Q: What does r2SCAN with spin-orbit coupling give for CsMgBi [P4/nmm] (temperature: 300, doping: 20)?
A: The transport effective mass of electrons for n = 10²⁰ cm⁻³ at 300 K is 0.31 m_e, the maximum n-type power factor at 300 K (τ = 10 fs) is 3.8 μW/(cm K²), the (S²σ)_max for electron doping along the highest-PF axis (CRTA, τ = 10 fs, T = 300 K) is 5.0 μW/(cm K²), the conductivity effective mass at a hole concentration of 10²⁰ cm⁻³ and 300 K is 0.41 m_e, the p-type power factor maximised over carrier concentration at 300 K for a 10 fs scattering time is 4.1 μW/(cm K²) and the maximum p-type power factor along the best axis at 300 K (τ = 10 fs) is 5.9 μW/(cm K²).

Task: estimate the r²SCAN result for LiTiPdGa [F-43m] (temperature: 300, doping: 20).
Answer: transport effective mass of electrons for n = 10²⁰ cm⁻³ at 300 K 2.37 m_e, Nv*K* for electrons (n = 10²⁰ cm⁻³, T = 300 K) 3.1, (S²σ)_max for electron doping along the highest-PF axis (CRTA, τ = 10 fs, T = 300 K) 20.2 μW/(cm K²), conductivity effective mass at a hole concentration of 10²⁰ cm⁻³ and 300 K 1.09 m_e, Nv*K* for holes (p = 10²⁰ cm⁻³, T = 300 K) 11.6 and maximum p-type power factor along the best axis at 300 K (τ = 10 fs) 47.0 μW/(cm K²)

Task: estimate the r²SCAN result for LiCaSb [Pnma] (temperature: 300, doping: 20).
Answer: transport effective mass of electrons for n = 10²⁰ cm⁻³ at 300 K 0.52 m_e, Nv*K* for electrons (n = 10²⁰ cm⁻³, T = 300 K) 4.3, (S²σ)_max for electron doping along the highest-PF axis (CRTA, τ = 10 fs, T = 300 K) 19.1 μW/(cm K²), conductivity effective mass at a hole concentration of 10²⁰ cm⁻³ and 300 K 0.40 m_e, Nv*K* for holes (p = 10²⁰ cm⁻³, T = 300 K) 1.2 and maximum p-type power factor along the best axis at 300 K (τ = 10 fs) 3.5 μW/(cm K²)

Task: estimate the r2SCAN with spin-orbit coupling result for Cu2ZnTiS4 [I-4] (temperature: 300, doping: 20).
Answer: transport effective mass of electrons for n = 10²⁰ cm⁻³ at 300 K 1.07 m_e, maximum n-type power factor at 300 K (τ = 10 fs) 4.2 μW/(cm K²), (S²σ)_max for electron doping along the highest-PF axis (CRTA, τ = 10 fs, T = 300 K) 6.5 μW/(cm K²), conductivity effective mass at a hole concentration of 10²⁰ cm⁻³ and 300 K 1.93 m_e, p-type power factor maximised over carrier concentration at 300 K for a 10 fs scattering time 22.1 μW/(cm K²) and maximum p-type power factor along the best axis at 300 K (τ = 10 fs) 23.2 μW/(cm K²)

Q: What does r²SCAN give for TlCuSb2Te4 [Cmc21] (temperature: 300, doping: 20)?
A: The transport effective mass of electrons for n = 10²⁰ cm⁻³ at 300 K is 0.32 m_e, the Nv*K* for electrons (n = 10²⁰ cm⁻³, T = 300 K) is 2.6, the (S²σ)_max for electron doping along the highest-PF axis (CRTA, τ = 10 fs, T = 300 K) is 11.2 μW/(cm K²), the conductivity effective mass at a hole concentration of 10²⁰ cm⁻³ and 300 K is 0.85 m_e, the Nv*K* for holes (p = 10²⁰ cm⁻³, T = 300 K) is 2.4 and the maximum p-type power factor along the best axis at 300 K (τ = 10 fs) is 21.7 μW/(cm K²).

Task: estimate the r2SCAN with spin-orbit coupling result for KAgAu2Se2 [C2/m] (temperature: 300, doping: 20).
Answer: transport effective mass of electrons for n = 10²⁰ cm⁻³ at 300 K 0.47 m_e, maximum n-type power factor at 300 K (τ = 10 fs) 4.2 μW/(cm K²), (S²σ)_max for electron doping along the highest-PF axis (CRTA, τ = 10 fs, T = 300 K) 6.1 μW/(cm K²), conductivity effective mass at a hole concentration of 10²⁰ cm⁻³ and 300 K 0.69 m_e, p-type power factor maximised over carrier concentration at 300 K for a 10 fs scattering time 3.9 μW/(cm K²) and maximum p-type power factor along the best axis at 300 K (τ = 10 fs) 7.7 μW/(cm K²)